Simulation summary

formula & case & method & remark & splitting energy into 3-atom + 3-atom adsorbed clusters [eV] \\
\hline
cluster of 6 Sn atoms on the 2×1-reconstructed Si(100) surface with one H adsorbed on each dimer atom & lowest-energy structure found, unreacted with the surface & r2SCAN+rVV10 & this method missed its lab check; rests on an intact structure that is metastable against reacting with the surface & 3.84 \\